Computed values

r2SCAN+rVV10 run on C16H15BrN2OS2 (space group P-1) finished: mean Bader charge on carbon atoms = 0.08 e, mean Bader charge on hydrogen atoms = 0.09 e, mean Bader charge on oxygen atoms = -1.16 e, mean Bader charge on nitrogen atoms = -0.81 e, mean Bader charge on sulfur atoms = 0.14 e, mean Bader charge on bromine atoms = -0.10 e
r2SCAN+rVV10 run on potassium thallium silver chloride (K3Tl4AgCl8) (space group R-3m, #166) finished: mean Bader charge on potassium atoms = 0.84 e, mean Bader charge on thallium atoms = 0.72 e, mean Bader charge on silver atoms = 0.63 e, mean Bader charge on chlorine atoms = -0.75 e
r2SCAN+rVV10 run on RaFe2Se4 (space group I4/m) finished: mean Bader charge on radium atoms = 1.56 e, mean Bader charge on iron atoms = 0.91 e, mean Bader charge on selenium atoms = -0.85 e
r2SCAN run on Ti5Au2Si2 (space group Cmce) finished: mean Bader charge on titanium atoms = 1.32 e, mean Bader charge on gold atoms = -1.58 e, mean Bader charge on silicon atoms = -1.73 e
r2SCAN+rVV10 run on ZnMnGa4Se8 (space group C2) finished: mean Bader charge on zinc atoms = 0.81 e, mean Bader charge on manganese atoms = 1.12 e, mean Bader charge on gallium atoms = 1.07 e, mean Bader charge on selenium atoms = -0.78 e
r2SCAN run on intermetallic BaPd2Al (space group R-3m, #166) finished: mean Bader charge on barium atoms = 1.24 e, mean Bader charge on palladium atoms = -1.33 e, mean Bader charge on aluminum atoms = 1.42 e
r2SCAN run on ErTmO2Se (space group P21/m) finished: mean Bader charge on erbium atoms = 2.11 e, mean Bader charge on thulium atoms = 2.11 e, mean Bader charge on oxygen atoms = -1.41 e, mean Bader charge on selenium atoms = -1.41 e
r2SCAN+rVV10 run on AuGe2Te2 (space group C2/c) finished: mean Bader charge on gold atoms = -0.51 e, mean Bader charge on germanium atoms = 0.43 e, mean Bader charge on tellurium atoms = -0.18 e